[LAK ΔSCF on r2SCAN geometries] amorphous In-Ga-Zn-O (In:Ga:Zn = 3:2:1), In atom (with a share of the trapped electrons; neighbours O at 2.10, 2.16 and 2.29 Å; nearest metal In at 2.99 Å; 2.49 Å from the defect) at interstitial H (charge -1; as a hydroxyl; nearest metals In at 2.5 Å, In at 2.6 Å, Ga at 2.6 Å, In at 2.6 Å and In at 2.8 Å) (remark: not checked against measurements; a learned potential made the glass; it may ionize in a larger cell; metals trap two of the electrons, and in HSE06 such forms are almost never as stable as charge +1; without the cell's charged background, about 0.2 eV higher per unit of positive charge): core-level In 3d binding-energy shift (relative to its element's mean in the defect-free film) = -0.39 eV
[LAK ΔSCF on r2SCAN geometries] a-InGaO (In:Ga = 2:1), In atom (with a share of the trapped electrons; neighbours O at 2.06, 2.08, 2.29, 2.29 and 2.55 Å; nearest metal In at 2.83 Å; 2.67 Å from the defect) at interstitial H (charge -1; as a hydroxyl; nearest metals Ga at 2.5 Å, In at 2.6 Å, In at 2.7 Å, Ga at 2.8 Å and In at 3.5 Å) (remark: not checked against measurements; a learned potential made the glass; it may ionize in a larger cell; metals trap two of the electrons, and in HSE06 such forms are almost never as stable as charge +1; without the cell's charged background, about 0.2 eV higher per unit of positive charge): core-level In 3d binding-energy shift (relative to its element's mean in the defect-free film) = -0.42 eV